Formula  Case  Method  Remark  Result
clean NiSi(010) slab (Miller indices referred to the Pnma cell with b shortest)  surface Ni atom (bonded to H and 5 Si, and to Si of the adsorbate; 0.2 Å above the adsorbate-free surface's top heavy atom) beside intact adsorbed SiH3(NMe2), adsorbed at a surface density of 0.89 × 10¹⁴ per cm²  PBEsol ΔSCF on r2SCAN+rVV10 geometries  its lab check passed, but had no case like this; the thin slab distorts; the surface is metastable, as it has a lower form  core-level Ni 2p3/2 binding-energy shift (relative to the substrate's own line) -0.40 eV
Si(100)(2×1) with 0.5 ML OH and 0.5 ML H paired on each dimer, with OH confined to one side of the row  Ni atom (in C10H10Ni; bonded to 8 C) of reacted NiCp2 (inserted into a surface Si-Si bond), adsorbed at a surface density of 0.85 × 10¹⁴ per cm²  r2SCAN ΔSCF on r2SCAN+rVV10 geometries  not checked against measurements; the surface is metastable, as it has a lower form; other products may be lower; less sure for a transition metal in a compound  core-level Ni 2p3/2 binding-energy shift (relative to Ni bonded to 4 C in gaseous Ni(CO)4) -3.66 eV; initial-state part of the Ni 2p3/2 shift (relative to Ni bonded to 4 C in gaseous Ni(CO)4) -2.30 eV; final-state (screening) part of the Ni 2p3/2 shift (relative to Ni bonded to 4 C in gaseous Ni(CO)4) -1.36 eV